{"compound": "TaNbPd6", "space_group": "P-6m2, hexagonal", "method": "DFT (PBEsol)", "D(E) averaged from about 0.2 eV below to about 0.2 eV above EF [states/eV per atom]": 0.523}
{"compound": "YScAu2Cd2", "space_group": "P4/mmm, tetragonal", "system": "+3% biaxial strain in the (110) plane, other dimensions held", "method": "DFT (r2SCAN)", "D(E) averaged from about 0.2 eV below to about 0.2 eV above EF [states/eV per atom]": 0.471, "elastic strain energy [meV atom⁻¹]": 21.86, "average in-plane stress (σxx + σyy)/2 (tensile > 0) [GPa]": 5.354}
{"compound": "Ni3Te4", "space_group": "R-3m", "system": "at 20 GPa", "method": "WC", "D(E) averaged from about 0.2 eV below to about 0.2 eV above EF [states/eV per atom]": 0.620}
{"compound": "TiAu2", "space_group": "I4/mmm, tetragonal", "system": "+1.5% biaxial strain in the (110) plane", "method": "DFT (r2SCAN)", "D(E) averaged from about 0.2 eV below to about 0.2 eV above EF [states/eV per atom]": 0.463, "average Fermi velocity [10⁵ m/s]": 3.408, "electron spin polarization in an energy window around EF [%]": 43.90, "largest local spin magnetic moment μ_spin [μ_B]": 0.487, "elastic strain energy [meV atom⁻¹]": 7.277, "average in-plane stress (σxx + σyy)/2 (tensile > 0) [GPa]": 4.578}
{"compound": "CaIr2In2", "space_group": "I4/mmm, tetragonal", "system": "+3% uniaxial strain along [001], other dimensions held", "method": "DFT (PBEsol)", "D(E) averaged from about 0.2 eV below to about 0.2 eV above EF [states/eV per atom]": 0.469, "elastic strain energy [meV atom⁻¹]": 9.845, "σ_uniaxial (tensile > 0) [GPa]": 5.174}
{"compound": "Rb2KRuF6", "space_group": "Fm-3m, cubic", "method": "WC", "remark": "doubtful: the average over energy may be far from the value at the Fermi level itself, and can even change the other way", "D(E) averaged from about 0.2 eV below to about 0.2 eV above EF [states/eV per atom]": 0.811}
{"compound": "MgLa2MoO6", "space_group": "R-3, rhombohedral", "method": "DFT (PBEsol)", "D(E) averaged from about 0.2 eV below to about 0.2 eV above EF [states/eV per atom]": 0.440, "electron spin polarization in an energy window around EF [%]": 99.99, "largest local spin magnetic moment μ_spin [μ_B]": 1.465}
{"compound": "LaC2", "space_group": "C2/m", "method": "BLYP", "D(E) averaged from about 0.2 eV below to about 0.2 eV above EF [states/eV per atom]": 0.161}
{"compound": "Y2Co2CIn2", "space_group": "C2/m", "method": "MGGAC", "D(E) averaged from about 0.2 eV below to about 0.2 eV above EF [states/eV per atom]": 0.566}
{"compound": "Hf2CN", "space_group": "C2/m, monoclinic", "system": "at 3 GPa", "method": "DFT (r2SCAN)", "D(E) averaged from about 0.2 eV below to about 0.2 eV above EF [states/eV per atom]": 0.210}
{"compound": "AuAg4In", "space_group": "Cmmm, orthorhombic", "method": "AM05", "D(E) averaged from about 0.2 eV below to about 0.2 eV above EF [states/eV per atom]": 0.281}
{"compound": "Zr3Ti3Sn2Pb", "space_group": "P-62m, hexagonal", "method": "optB88-vdW", "D(E) averaged from about 0.2 eV below to about 0.2 eV above EF [states/eV per atom]": 0.681}
{"compound": "Fe2Pd2Ni3", "space_group": "C2/m, monoclinic", "system": "+1.6% biaxial strain in the (001) plane, other dimensions held", "method": "SOGGA", "D(E) averaged from about 0.2 eV below to about 0.2 eV above EF [states/eV per atom]": 1.000, "electron spin polarization in an energy window around EF [%]": -71.63, "largest local spin magnetic moment μ_spin [μ_B]": 2.887}
{"compound": "Ta4VTi5", "space_group": "P4/mmm, tetragonal", "method": "DFT (r2SCAN)", "D(E) averaged from about 0.2 eV below to about 0.2 eV above EF [states/eV per atom]": 1.885}
{"compound": "SbAl3N2P2", "space_group": "P3m1, trigonal", "method": "DFT (LDA)", "D(E) averaged from about 0.2 eV below to about 0.2 eV above EF [states/eV per atom]": 0.198}
{"compound": "Zr3PtNiZnAl3", "space_group": "P-6, hexagonal", "method": "WC", "D(E) averaged from about 0.2 eV below to about 0.2 eV above EF [states/eV per atom]": 0.436}
{"compound": "Pb5C3Ge2", "space_group": "P3m1, trigonal", "method": "SCAN", "D(E) averaged from about 0.2 eV below to about 0.2 eV above EF [states/eV per atom]": 0.281}
{"compound": "Sr3MoS6", "space_group": "C2/m, monoclinic", "method": "DFT (LDA)", "D(E) averaged from about 0.2 eV below to about 0.2 eV above EF [states/eV per atom]": 0.339}
{"compound": "Ag7Cu", "space_group": "P4/mmm, tetragonal", "system": "+1% biaxial strain in the (110) plane", "method": "mBEEF", "D(E) averaged from about 0.2 eV below to about 0.2 eV above EF [states/eV per atom]": 0.270}
{"compound": "Sn3Ge2", "space_group": "Cm, monoclinic", "system": "+1.2% shear strain between [100] and [010]", "method": "DFT (PBEsol)", "D(E) averaged from about 0.2 eV below to about 0.2 eV above EF [states/eV per atom]": 0.436, "elastic strain energy [meV atom⁻¹]": 0.254, "shear stress σs [GPa]": 0.279}
{"compound": "Sc3TaCo4", "space_group": "P4/mmm, tetragonal", "system": "+2% biaxial strain in the (001) plane", "method": "DFT (r2SCAN)", "D(E) averaged from about 0.2 eV below to about 0.2 eV above EF [states/eV per atom]": 0.930, "elastic strain energy [meV atom⁻¹]": 8.186, "average in-plane stress (σxx + σyy)/2 (tensile > 0) [GPa]": 4.184}
{"compound": "WPd2NiGe2", "space_group": "P-4m2, tetragonal", "method": "SCAN", "D(E) averaged from about 0.2 eV below to about 0.2 eV above EF [states/eV per atom]": 0.959}
{"compound": "Mn3CoIn4", "space_group": "P4/mmm", "method": "DFT (PBEsol)", "D(E) averaged from about 0.2 eV below to about 0.2 eV above EF [states/eV per atom]": 0.660, "electron spin polarization in an energy window around EF [%]": -19.74, "largest local spin magnetic moment μ_spin [μ_B]": 2.935}
{"compound": "SrCaPt2Al6", "space_group": "Amm2, orthorhombic", "method": "M11-L", "D(E) averaged from about 0.2 eV below to about 0.2 eV above EF [states/eV per atom]": 0.417}
{"compound": "Mo5Co", "space_group": "C2/m", "method": "HSE12s", "D(E) averaged from about 0.2 eV below to about 0.2 eV above EF [states/eV per atom]": 0.578}
{"compound": "VTaCTe2", "space_group": "P3m1, trigonal", "system": "on the lattice of VTaCSe2", "method": "rev-vdW-DF2", "D(E) averaged from about 0.2 eV below to about 0.2 eV above EF [states/eV per atom]": 0.396}
{"compound": "Zn2GaIn", "space_group": "Pmma, orthorhombic", "system": "on the lattice of Zn2GaAl", "method": "optB88-vdW", "D(E) averaged from about 0.2 eV below to about 0.2 eV above EF [states/eV per atom]": 0.299}
{"compound": "ScZr4TiSi4", "space_group": "P4/m, tetragonal", "method": "DFT (PBEsol)", "D(E) averaged from about 0.2 eV below to about 0.2 eV above EF [states/eV per atom]": 0.983, "Hill-averaged shear modulus GH [GPa]": 89.85, "aggregate Young's modulus Y (VRH) [GPa]": 221.0, "elastic stiffness constant C11 [GPa]": 252.2, "elastic stiffness constant C12 [GPa]": 74.55, "elastic stiffness constant C13 [GPa]": 94.21}
{"compound": "Sc2FeAlC", "space_group": "P4/mmm, tetragonal", "system": "at 9 GPa", "method": "r2SCAN+rVV10", "D(E) averaged from about 0.2 eV below to about 0.2 eV above EF [states/eV per atom]": 0.453}
{"compound": "TaWMo4RuIr", "space_group": "Pmm2", "method": "DFT (PBEsol)", "D(E) averaged from about 0.2 eV below to about 0.2 eV above EF [states/eV per atom]": 1.089}
{"compound": "Ni3Fe4", "space_group": "I4/mmm, tetragonal", "method": "mBEEF", "D(E) averaged from about 0.2 eV below to about 0.2 eV above EF [states/eV per atom]": 0.962, "electron spin polarization in an energy window around EF [%]": -71.50, "largest local spin magnetic moment μ_spin [μ_B]": 2.850}
{"compound": "Cs2ScRuO6", "space_group": "Fm-3m", "method": "DFT (PBEsol)", "D(E) averaged from about 0.2 eV below to about 0.2 eV above EF [states/eV per atom]": 0.451, "Hill-averaged shear modulus GH [GPa]": 64.55, "aggregate Young's modulus Y (VRH) [GPa]": 166.8, "elastic stiffness constant C11 [GPa]": 196.5, "elastic stiffness constant C12 [GPa]": 101.9, "elastic stiffness constant C44 [GPa]": 79.51}